DFT results

S2Se4Sn3 (space group P-3m1), (0001) biaxial strain, ε = +4.5%; rVV10 (remark: doubtful: it relaxed to a cell whose proportions differ from the given one's by over 8%); E_strained − E_unstrained 28.09 meV atom⁻¹; average in-plane normal stress (+ tensile, − compressive) 3.547 GPa
AlNTi2 MAX phase, (0001) biaxial strain, ε = +0.5%; CHGNet 0.3.0 (machine-learned potential); E_strained − E_unstrained 0.390 meV atom⁻¹; average in-plane normal stress (+ tensile, − compressive) 0.827 GPa
GeS (germanium(II) sulfide) (space group P3m1), +2% biaxial (0001) strain at constant perpendicular cell length; rev-vdW-DF2; E_strained − E_unstrained 5.291 meV atom⁻¹; average in-plane normal stress (+ tensile, − compressive) 1.735 GPa
cristobalite-type aluminium orthophosphate (space group I-4), (001) biaxial strain, ε = -2%; LDA; E_strained − E_unstrained 1.708 meV atom⁻¹; average in-plane normal stress (+ tensile, − compressive) -0.582 GPa
2H-carborundum, [1-100] axis strained uniaxially by +0.8%; PET-OMat-S (machine-learned potential); E_strained − E_unstrained 0.993 meV atom⁻¹; uniaxial stress (tension positive) 3.740 GPa
ordered Ga0.5Al0.5N (space group R3m), (0001) biaxial strain, ε = -1%; SCAN; E_strained − E_unstrained 3.899 meV atom⁻¹; average in-plane normal stress (+ tensile, − compressive) -5.530 GPa
CuZn2GaTe4 (space group I-42m), +0.8% biaxial strain in the (100) plane; optB88-vdW; E_strained − E_unstrained 0.726 meV atom⁻¹; average in-plane normal stress (+ tensile, − compressive) 0.499 GPa
Al3As2P (space group Imm2), (001) biaxial strain, ε = -3%; PET-OMat-S (machine-learned potential); E_strained − E_unstrained 15.05 meV atom⁻¹; average in-plane normal stress (+ tensile, − compressive) -3.702 GPa
Cu2GeTe4Zn (space group I-42m), -4.5% strain along [110], no Poisson relaxation; PBEsol; E_strained − E_unstrained 16.62 meV atom⁻¹; uniaxial stress (tension positive) -4.618 GPa
ordered Ge0.25Si0.75 (space group P-6m2), (0001) biaxial strain, ε = -2%; PET-MAD-S 1.6 (machine-learned potential); E_strained − E_unstrained 10.88 meV atom⁻¹; average in-plane normal stress (+ tensile, − compressive) -4.353 GPa
chalcostibite CuSbS2 (space group Pnma), +2.4% biaxial strain in the (100) plane; PBEsol; E_strained − E_unstrained 9.023 meV atom⁻¹; average in-plane normal stress (+ tensile, − compressive) 2.855 GPa
GeHgS (space group P3m1), (0001) biaxial strain, ε = -2.4%; rVV10; E_strained − E_unstrained 4.937 meV atom⁻¹; average in-plane normal stress (+ tensile, − compressive) -1.344 GPa
Al2PAs (space group R3m), +0.75% biaxial strain in the (0001) plane; GFN1-xTB (tight binding); E_strained − E_unstrained 1.081 meV atom⁻¹; average in-plane normal stress (+ tensile, − compressive) 1.056 GPa
Ca2CuO3 (space group Immm), +2% biaxial strain in the (100) plane; CHGNet 0.3.0 (machine-learned potential); E_strained − E_unstrained 7.797 meV atom⁻¹; average in-plane normal stress (+ tensile, − compressive) 4.703 GPa
KNa2OPS3 (space group Cm), (001) biaxial strain, ε = +3%; MACE-MPA-0 (machine-learned potential); E_strained − E_unstrained 1.955 meV atom⁻¹; average in-plane normal stress (+ tensile, − compressive) -0.224 GPa
HfS6Se4Sn4 (space group P3m1), (0001) biaxial strain, ε = -0.75%; r2SCAN+D3(BJ); E_strained − E_unstrained 1.290 meV atom⁻¹; average in-plane normal stress (+ tensile, − compressive) -1.171 GPa
CGeSi8 (space group R3m), (10-10) biaxial strain, ε = +0.5%; GFN1-xTB (tight binding); E_strained − E_unstrained 0.201 meV atom⁻¹; average in-plane normal stress (+ tensile, − compressive) 0.620 GPa
FeNb2V3 (space group R-3m), +3% biaxial (0001) strain at constant perpendicular cell length; HSE06; E_strained − E_unstrained 35.96 meV atom⁻¹; average in-plane normal stress (+ tensile, − compressive) 12.70 GPa
Zn2GeSiN4 (space group I-4), -1% biaxial strain in the (001) plane; PBEsol; E_strained − E_unstrained 1.965 meV atom⁻¹; average in-plane normal stress (+ tensile, − compressive) -2.623 GPa
full-Heusler Ru2SnZr, (001) biaxial strain, ε = +0.5%; MS-PBEl; E_strained − E_unstrained 0.888 meV atom⁻¹; average in-plane normal stress (+ tensile, − compressive) 1.956 GPa
ordered FrBa0.5Sr0.5F3 (space group Fm-3m), +2% biaxial (111) strain at constant perpendicular cell length; r2SCAN+D3(BJ); E_strained − E_unstrained 5.071 meV atom⁻¹; average in-plane normal stress (+ tensile, − compressive) 1.647 GPa
zinc aluminate spinel, (110) biaxial strain, ε = -3%; PBEsol; E_strained − E_unstrained 21.95 meV atom⁻¹; average in-plane normal stress (+ tensile, − compressive) -12.61 GPa
tetragonal barium dioxide, -4.5% biaxial (110) strain at constant perpendicular cell length; PET-OMat-S (machine-learned potential); E_strained − E_unstrained 41.53 meV atom⁻¹; average in-plane normal stress (+ tensile, − compressive) -10.09 GPa
scheelite-type calcium wolframate, (001) biaxial strain, ε = +0.75%; PET-MAD-S 1.6 (machine-learned potential); E_strained − E_unstrained 0.778 meV atom⁻¹; average in-plane normal stress (+ tensile, − compressive) 1.264 GPa
ordered Zr0.5Ti0.5Te2 (space group P2/m), [001] axis strained uniaxially by -3%; BEEF-vdW; E_strained − E_unstrained 5.727 meV atom⁻¹; uniaxial stress (tension positive) -1.915 GPa
scheelite zirconium orthogermanate, (100) biaxial strain, ε = -0.8%; LDA; E_strained − E_unstrained 1.813 meV atom⁻¹; average in-plane normal stress (+ tensile, − compressive) -3.210 GPa
chalcopyrite GeSb2Zn (space group I-42d), +3% biaxial (001) strain at constant perpendicular cell length; PET-OMAD-S (machine-learned potential); E_strained − E_unstrained 16.23 meV atom⁻¹; average in-plane normal stress (+ tensile, − compressive) 2.948 GPa
MoNb4 (space group I4/m), (001) biaxial strain, ε = +0.5%; PET-OMAD-S (machine-learned potential); E_strained − E_unstrained 0.666 meV atom⁻¹; average in-plane normal stress (+ tensile, − compressive) 1.246 GPa
Bi2OS2 (space group P4/nmm), (110) biaxial strain, ε = +1.5%; rVV10; E_strained − E_unstrained 4.343 meV atom⁻¹; average in-plane normal stress (+ tensile, − compressive) 1.959 GPa
WMoO6 (space group R3m), +2% uniaxial strain along [0001], other dimensions held; r²SCAN; E_strained − E_unstrained 3.464 meV atom⁻¹; uniaxial stress (tension positive) 3.854 GPa
AgInSn2 (space group P4/mmm), sheared by +2.25% between the [100] and [001] axes; PET-OMat-S (machine-learned potential); E_strained − E_unstrained 0.855 meV atom⁻¹; stress in shear 0.482 GPa
AlLa3O (space group Pm-3m), sheared by +2.25% between the [110] and [001] axes; PET-MAD-S 1.6 (machine-learned potential); E_strained − E_unstrained 1.646 meV atom⁻¹; stress in shear 0.912 GPa